| crystal | space group | method | DOS effective mass md* of the conduction band [m₀] | electron effective density of states (Nc) at 300 K [cm^-3] | separation between the lowest conduction band and the next one of the same spin [eV] | ΔE from CBM to opposite-spin CBM [eV] | hole effective mass [m₀] | density-of-states mass md* for holes [m₀] |
|---|---|---|---|---|---|---|---|---|
| F₆KMnTl | #163 | r2SCAN+U | 0.59 | 1.2e+19 | 0.30 | 0.07 | 42 | 20 |